Computed values

PBEsol predicts that monoclinic MnCu2F6 (No. 12) has a mean distance from the Cu site to its 6 nearest neighbours of 2.089 Å.

r2SCAN predicts that monoclinic HgCu2O3 (No. 12) has a mean distance from the Cu site to its 6 nearest neighbours of 2.176 Å.